Computed values

We ran ωB97M-V/SMD//B3LYP-D4 on the Si-N bond-breaking reaction in wet etching of silicon nitride by aqueous F⁻ (cluster model SiF3-NHSi(OH)3) (3 further explicit waters, etchant at 1 mol/L, an alternative to the lowest path found, associative path) (remark: this method missed its lab check; ωB97M-V's Si-N barriers are far below those from measured etch rates) and found that its ΔG‡ at 25 °C (maximum rise in G from the reactants or any prior minimum) is 67.3 kJ mol⁻¹. We ran ωB97M-V/C-PCM//B3LYP-D4 on hydrolytic cleavage of the Si-O linkage of Si(CH2OH)(OH)2-OSiH3 by water, assisted by H3PO4(aq) (cluster model, low-k film or silane monolayer) (3 further explicit waters, etchant at 1 mol/L, an alternative to the lowest path found, associative path) (remark: this method missed its lab check; a structure keeps a stray imaginary mode) and found that its ΔG‡ at 25 °C (maximum rise in G from the reactants or any prior minimum) is 80.3 kJ mol⁻¹. We ran PBE0-D3(BJ)/SMD//B3LYP-D4 on the aqueous oxidation of the Si-Si bond of Si(OH)2-Si on an edge of a ten-atom cage cut from silicon and capped with H, as on a (100) face (a cluster model of silicon) by ClO⁻ (3 further explicit waters, etchant at 1 mol/L, one-step oxidation) (remark: this method missed its lab check; only the oxidant's O transfer was searched, and its Cl transfer may be much faster) and found that its ΔG‡ at 25 °C (maximum rise in G from the reactants or any prior minimum) is 39.1 kJ mol⁻¹ and its lg(k/s⁻¹) per bond from Eyring theory at 25 °C and c(etchant) = 1 mol/L is 5.9. When the aqueous cleavage of the Si-N bond of SiCl(OH)2-NHSiH3 (a cluster model of nitride with leftover Cl) by OH⁻ with N(CH3)4⁺ (3 further explicit waters, etchant at 1 mol/L, its parts already together, associative path) is calculated with ωB97M-V/C-PCM//B3LYP-D4 (remark: this method missed its lab check; ωB97M-V's Si-N barriers are far below those from measured etch rates), the ΔG‡ at 25 °C (maximum rise in G from the reactants or any prior minimum) is 74.9 kJ mol⁻¹ and the log10(k_Eyring/s⁻¹) per bond at 25 °C with 1 mol/L pre-associated etchant is -0.3. We ran ωB97M-V/C-PCM//B3LYP-D4 on the aqueous oxidation of the Si-Ge bond of SiF3-Ge(SiH3)3 (a cluster model of SiGe) by peracetic acid (3 further explicit waters, etchant at 1 mol/L, multistep oxidation) (remark: this method missed its lab check; ωB97M-V's barriers for Ge and SiGe are far above those from measured etch rates) and found that its ΔG‡ at 25 °C (maximum rise in G from the reactants or any prior minimum) is 63.5 kJ mol⁻¹ and its lg(k/s⁻¹) per bond from Eyring theory at 25 °C and c(etchant) = 1 mol/L is 1.7. When the cleavage of the Si–O bond by aqueous F⁻ in the SiF3-OSiH3 cluster model of SiO2 (no further explicit waters, etchant at 1 mol/L, associative path) is calculated with DLPNO-CCSD(T)/CBS//B3LYP-D4 plus ωB97M-V/SMD solvation (remark: this method missed its lab check; rough, as its top isn't a saddle; with so few waters the barrier may be far off), the ΔG‡ at 25 °C (maximum rise in G from the reactants or any prior minimum) is 142.3 kJ mol⁻¹ and the lg(k/s⁻¹) per bond from Eyring theory at 25 °C and c(etchant) = 1 mol/L is -12.1. We ran LC-ωPBE-D3(BJ)/SMD//B3LYP-D4 on the O-O-bond-conserving cleavage of the Si-N bond of Si(NH2)F2-NHSiH3 by anionic HO2⁻ in water (cluster model of silicon nitride) (3 further explicit waters, etchant at 1 mol/L, associative path) (remark: this method missed its lab check; ωB97M-V's Si-N barriers are far below those from measured etch rates) and found that its ΔG‡ at 25 °C (maximum rise in G from the reactants or any prior minimum) is 37.6 kJ mol⁻¹ and its lg(k/s⁻¹) per bond from Eyring theory at 25 °C and c(etchant) = 1 mol/L is 6.2. We ran ωB97M-V/C-PCM//B3LYP-D4 on the cleavage of the Si–O bond in the Sn silicate model cluster SiF3-OSn(OH)3 by aqueous H3PO4 (3 further explicit waters, etchant at 1 mol/L, associative path) (remark: this method missed its lab check; the metal has fewer neighbors than in many solids, so may react far more easily than its film; the metal may hold too few waters; forms with a further bridge, which can be much lower, were left out) and found that its ΔG‡ at 25 °C (maximum rise in G from the reactants or any prior minimum) is 51.0 kJ mol⁻¹ and its lg(k/s⁻¹) per bond from Eyring theory at 25 °C and c(etchant) = 1 mol/L is 3.9. When the aqueous cleavage of the W-O bond of WO2(OH)-OWO2OH (a cluster model of WO3) by oxalic acid (3 further explicit waters, etchant at 1 mol/L, an alternative to the lowest path found, a path on which the metal first binds the new group) is calculated with PBE0-D3(BJ)/SMD//B3LYP-D4 (remark: this method missed its lab check; rough, as a constrained structure stands in for a saddle; the metal has fewer neighbors than in many solids, so may react far more easily than its film; the metal may hold too few waters; ωB97M-V's barriers on metals are below measured ones; forms with a further bridge, which can be much lower, were left out), the ΔG‡ at 25 °C (maximum rise in G from the reactants or any prior minimum) is 47.5 kJ mol⁻¹. We ran ωB97M-V/SMD//B3LYP-D4 on the wet-etch step in which aqueous HF2⁻ breaks the Sn-O bond of the SnO2 cluster model Sn(OH)3-OSn(OH)3 (2 further explicit waters, etchant at 1 mol/L, an alternative to the lowest path found, a path on which the metal first binds the new group) (remark: this method missed its lab check; the metal has fewer neighbors than in many solids, so may react far more easily than its film; the metal may hold too few waters; ωB97M-V's barriers on metals are below measured ones; forms with a further bridge, which can be much lower, were left out) and found that its ΔG‡ at 25 °C (maximum rise in G from the reactants or any prior minimum) is 53.0 kJ mol⁻¹. When Si-Si oxidation in SiH(OH)2-SiH3 (Si cluster model) by aqueous H2O2 + HCl (3 further explicit waters, etchant at 1 mol/L, its parts already together, multistep oxidation) is calculated with r2SCAN-D4/SMD//B3LYP-D4 (remark: this method missed its lab check), the ΔG‡ at 25 °C (maximum rise in G from the reactants or any prior minimum) is 46.8 kJ mol⁻¹ and the log10(k_Eyring/s⁻¹) per bond at 25 °C with 1 mol/L pre-associated etchant is 4.6. We ran r2SCAN-D4/SMD//B3LYP-D4 on NH3-assisted hydrolysis of the Si–N bond in the silicon nitride cluster model Si(NHSiH3)2(NH2)-NHSiH3 in aqueous solution (3 further explicit waters, etchant at 1 mol/L, associative path) (remark: this method missed its lab check; ωB97M-V's Si-N barriers are far below those from measured etch rates) and found that its ΔG‡ at 25 °C (maximum rise in G from the reactants or any prior minimum) is 55.4 kJ mol⁻¹ and its lg(k/s⁻¹) per bond from Eyring theory at 25 °C and c(etchant) = 1 mol/L is 3.1. We ran LC-ωPBE-D3(BJ)/SMD//B3LYP-D4 on the wet-etch step in which aqueous OH⁻ breaks the Si-Ge bond of the SiGe cluster model Si(GeH3)(SiH3)(OH)-GeH3 (3 further explicit waters, etchant at 1 mol/L, an alternative to the lowest path found, direct path with no adduct) (remark: this method missed its lab check; ωB97M-V's barriers for Ge and SiGe are far above those from measured etch rates) and found that its ΔG‡ at 25 °C (maximum rise in G from the reactants or any prior minimum) is 62.7 kJ mol⁻¹. We ran LC-ωPBE-D3(BJ)/SMD//B3LYP-D4 on Si–C bond cleavage in the low-k organosilicate cluster model Si(OSiH3)(OH)2–CH3 by two HF molecules in aqueous solution (3 further explicit waters, etchant at 1 mol/L, its parts already together, a second alternative to the lowest path found, dissociative path) (remark: this method missed its lab check; rough, as a constrained structure stands in for a saddle) and found that its ΔG‡ at 25 °C (maximum rise in G from the reactants or any prior minimum) is 177.6 kJ mol⁻¹. We ran ωB97M-V/SMD//B3LYP-D4 on the aqueous cleavage of the Hf-O bond of Hf(OH)3-OY(OH)2(H2O) (a cluster model of doped or mixed HfO2) by water (3 further explicit waters, in pure water, hydrolysis) (remark: this method missed its lab check; the metal has fewer neighbors than in many solids, so may react far more easily than its film; the metal may hold too few waters; ωB97M-V's barriers on metals are below measured ones; forms with a further bridge, which can be much lower, were left out) and found that its ΔG‡ at 25 °C (maximum rise in G from the reactants or any prior minimum) is 42.1 kJ mol⁻¹ and its common logarithm of the transition-state theory (TST) rate per bond per second in pure water at 25 °C is 5.4. When the aqueous cleavage of the Si-Ge bond of SiH2(OH)-GeH3 (a cluster model of SiGe) by NH2O⁻ (3 further explicit waters, etchant at 1 mol/L, associative path) is calculated with PBE0-D3(BJ)/SMD//B3LYP-D4 (remark: this method missed its lab check; ωB97M-V's barriers for Ge and SiGe are far above those from measured etch rates), the ΔG‡ at 25 °C (maximum rise in G from the reactants or any prior minimum) is 33.7 kJ mol⁻¹ and the lg(k/s⁻¹) per bond from Eyring theory at 25 °C and c(etchant) = 1 mol/L is 6.9.